Computed values

| formula | symmetry | system | method | remark | result |
|---|---|---|---|---|---|
| Nb | Im-3m | in shear on (110) along [001], other stresses relaxed | r2SCAN meta-GGA | not checked against measurements; approximate; only a few wavevectors were tested | critical true stress σc (phonon instability occurs first) 15.0 GPa; engineering shear strain at which the crystal first becomes unstable 33.4 % |
| TiO2 | P4_2/mnm, #136 | rutile-type structure, uniaxial tension along [100], other stresses relaxed | r2SCAN meta-GGA | not checked against measurements; approximate; only a few wavevectors were tested | critical true stress σc (phonon instability occurs first) 2.90 GPa; engineering strain at which the crystal first becomes unstable in tension 1.86 % |